Task: estimate the DFT (LDA) result for Pb4Sn3Se7 (R-3m) (R-3m ordering, 14% unlike pairs).
Answer: energy relative to the R-3m order with 43% unlike pairs -1.176 meV/atom